Computed values

1. rock-salt SnS (Fm-3m): PBEsol (remark: without LO-TO splitting) top zone-centre optical mode 38 cm-1
2. hexagonal LaPt2Zn3 (P6/mmm): PBEsol C33 223.4 GPa, C44 45.86 GPa, direction-averaged Drude plasma frequency 5.896 eV, ħω_p,ab 4.301 eV, intraband plasma energy for polarisation parallel to the c axis 8.202 eV, ρ_0λ averaged over transport directions 10.86 10⁻¹⁶ Ω m²
3. tetragonal SrGeN2 (I-42d): r2SCAN lattice constant a 5.647 Å, cell length c 7.190 Å, D_calc 5.455 g/cc, mean nearest-neighbour distance 2.054 Å, mean bond length at the Ge site for 4-fold coordination 1.876 Å
4. tetragonal SrCdBiF (P4/nmm), -2% strain applied along the [110] axis: HSE06 lattice constant a 4.507 Å, cell length c 9.751 Å, D_calc 7.179 g/cc, mean nearest-neighbour distance 2.774 Å, shortest Cd nearest-neighbour distance 2.983 Å, first-shell Cd bond distance (max.) 3.234 Å
5. trigonal Ta2CO (P-3m1): HSE06 calculated electronic band gap 0.00 eV
6. orthorhombic In4S4TeSe (Imm2), strained +4.5% in shear between [010] and [001]: rMS-RPBEl energy difference ΔE with respect to the unstrained lattice 2.809 meV per atom, tangential stress 0.540 GPa
7. monoclinic ScSb2Se2S2Br (C2/m): PBEsol ε_∞ (isotropic average) 11.01, directionally averaged long-wavelength refractive index 3.317
8. cubic TiCo2Ga (Fm-3m): PBEsol total magnetic moment per atom 0.25 μB per atom [experiment: saturation moment per atom 0.2 μB (L2_1)]
9. Cd2SiGeN4 (I-4): PBEsol cell volume per atom 12.3 A^3/atom
10. monoclinic InGaPSb (Pm): revTPSS cell volume per atom 27.1 A^3/atom
11. hexagonal HfBC (P63/mmc): LDA cell volume per atom 9.0 A^3/atom
12. cubic TiWZn4 (F-43m): r²SCAN-L DOS near E_F (about ±0.2 eV) 0.462 states/eV per atom
13. Hf2As2Se (P-3m1): PBEsol formation energy from the elements -0.60 eV per atom
14. rhombohedral NaMnCl3 (R-3), under biaxial strain of +3% in the (11-20) plane: HSE06 (remark: without LO-TO splitting) top zone-centre optical mode 232 cm-1
15. trigonal Sn2WMoTe8 (P3m1): PBEsol+DMFT max. long-lived d moment (PM state) 0.039 Bohr magnetons, maximum instantaneous local moment of a d shell 1.803 Bohr magnetons, quasiparticle mass renormalisation 1.005
16. monoclinic CdMg2Zn2S2Te3 (Cm): r2SCAN mean bond length at the Zn site for 4-fold coordination 2.527 Å, mean bond length at the Mg site for 4-fold coordination 2.685 Å